formula & system & theory & remark & ΔE$_{ZPE}$‡ (forward, H) [eV] & ZPE(TS) − ZPE(initial state), D isotope [eV] & ZPE(transition state) − ZPE(final state) for hydrogen [eV] & zero-point energy correction to the reverse barrier for deuterium [eV] & zero-point energy contribution to ΔE of reaction, with hydrogen [eV] & zero-point energy contribution to ΔE of reaction, with deuterium [eV] \\
\hline
near-interface Si dangling bond with three O back-bonds at SiO$_{2}$/Si-strained Si$_{0.5}$Ge$_{0.5}$(001) & 3.6 Å into the amorphous SiO2 from interface 2, total charge 0, reaction: Si-F + H2O → Si-OH + HF & r²SCAN & one path at one site in one model; the products have a lower arrangement; only H's modes are counted; not checked against measurements & -0.143 & -0.101 & -0.110 & -0.078 & -0.033 & -0.024 \\
regular Si-O bond near the interface of SiO$_{2}$ on Si(001) & 0.7 Å into the amorphous SiO2 from interface 1, total charge 0, reaction: Si-O + NH3 → Si-NH2 + H-O & r²SCAN & one path at one site in one model; the bonds that change differ from those named; more than one step, with one saddle converged; only H's modes are counted, with one too many at the saddle; not checked against measurements & -0.059 & -0.042 & -0.032 & -0.022 & -0.028 & -0.019 \\